DFT-r2SCAN gives a (110)-oriented surface of BaRh₂Ga₃ (space group Cmcm) a work function of 2.89 eV.
DFT-r2SCAN gives a (013)-oriented surface of TiRhAs (space group Pnma) a work function of 4.19 eV.
DFT-r2SCAN gives a (041)-oriented surface of Ca₃Au₂Bi₂ (space group Cmmm) a work function of 3.44 eV.
DFT-r2SCAN predicts that a (123̄4)-oriented surface of Sc₃AgGa₂ (space group P3̄m1) has a work function of 3.59 eV.